We ran r2SCAN on r2SCAN+rVV10 geometries on an unsupported 6-cation-layer Hf0.5Zr0.5O2 (101) slab cleaved from the tetragonal P42/nmc phase (indexed on a 3.6 × 3.6 × 5.2 Å cell, Hf and Zr in alternate planes, bare, doped with 2 Sm for Hf and 1 O vacancy per 45 Å² cell, dopants in the second cation layer) (remark: not checked against measurements) and found that its E_sol(Sm), bixbyite Sm2O3 consumed, monoclinic HfO2 released is -0.711 eV per Sm and its doping-induced change in the vacuum level difference (dopant-side surface minus opposite surface) is -1.24 eV.
When a free-standing (101) film of 6 cation layers cut from anatase (I41/amd) TiO2 (2×1 cell, bare, doped with 2 Sm for Ti and 1 O vacancy per 39 Å² cell, dopants in the outermost cation layer) is calculated with one-shot HSE06 on r2SCAN+rVV10 orbitals and geometries (remark: not checked against measurements), the solution energy (taking up bixbyite Sm2O3 and giving off rutile TiO2) is 0.672 eV per Sm.
When a free-standing HfO2 slab (parent phase: polar orthorhombic Pca21, orientation: (100), cation layers: 6) (polar axis c, 1×2 cell, bare, doped with 2 Sm for Hf and 1 O vacancy per 51 Å² cell, dopants in the middle layers) is calculated with r2SCAN+rVV10 (remark: not checked against measurements; the doped film is only metastable; includes a rearrangement of a face), the E_sol(Sm), bixbyite Sm2O3 consumed, monoclinic HfO2 released is 0.825 eV per Sm and the absolute difference in vacuum-level step between the doped and undoped films is 0.71 eV.